First-principles data

Calculations on Ni4As3Se5 in R3 with PBEsol yield a density of states within about 0.4 eV of the Fermi energy of 0.526 states/eV per atom.
With PBEsol, we obtain for the orthorhombic ordered Ta0.5Nb0.5N (100) surface in Imm2, no. 44 (d_slab = 4.4 Å) a density of states within about 0.2 eV of the Fermi energy of 0.826 states/eV per atom.
With HSE06, we obtain for the (11-20) surface of Mg4S2SeTe in P3m1 (6.3 Å film) an ionization potential (IP) of 6.28 eV.
With r2SCAN, we obtain for Nb4CN2 in I4/mmm a computed band gap of 0.00 eV.
Calculations on a Ga_Ge center in orthorhombic Sn3Ge2SiN8 in Imm2, no. 44 (sublattice concentration 1/4) with MS2 (remark: doubtful: it includes the strain energy of another functional's geometry) yield a ΔE_sub of 0.66 eV.
Calculations on the trigonal lithium aluminum disulfide (11-20) surface in P3m1, no. 156 (d_slab = 11.3 Å) with HSE03 yield an EA of 3.42 eV.
Calculations on monoclinic W9Ge6Si10Sb2 in Cm, no. 8 (pair in the close arrangement) with PBE yield a density of states within about 0.4 eV of the Fermi energy of 0.253 states/eV per atom and a pairwise interaction energy ΔE_int (positive = repulsive) of -0.166 eV.
With PW91, we obtain for a Cd_Ga center (site 3 of 3) in trigonal ordered In0.5Ga0.5P in P3m1, no. 156 (11.1% Cd doping) (remark: doubtful) a M_tot per cell of 0.000 Bohr magnetons and a largest local magnetic moment (spin contribution) of 0.000 Bohr magnetons.
With optB88-vdW, we obtain for a sheet of hexagonal tantalum diselenide in P6_3/mmc, no. 194 (number of layers: 1) an energy of cleavage of 0.41 J m-2.
With PBEsol, we obtain for a P_Se center in rock-salt yttrium monoselenide in Fm-3m, no. 225 (25% P doping) (remark: doubtful) a density of states within about 0.4 eV of the Fermi energy of 0.427 states/eV per atom.
With MS2, we obtain for a Pb_In center in zinc-blende indium arsenide (25% Pb doping) a computed energy of the lowest unoccupied state relative to the highest occupied state of 0.000 eV.
Experimentally, Sb2Se3 (Pnma) has an electron affinity of 4.15 eV. With LDA, we obtain for a sheet of orthorhombic antimony selenide in Pnma, no. 62 (number of layers: 1) an EA of 4.45 eV.
With r2SCAN, we obtain for cubic PbFeRu2 in Fm-3m, no. 225 a formation energy from the elements of 0.26 eV atom⁻¹.
Calculations on the (0001) surface of β-Si3N4 in P63/m (7.3 Å film) with PBEsol+D3(BJ) yield an ionization potential (IP) of 5.82 eV.
Calculations on a Se_Sb (q = 0) center in a sheet of InSbSe3 (20-atom simulation cell) with r2SCAN (remark: doubtful) yield an E_vac − EF of 4.92 eV.
With r2SCAN, we obtain for cubic Hf2SrBaO6 in Fm-3m, no. 225 a formation energy from the elements of -3.73 eV atom⁻¹.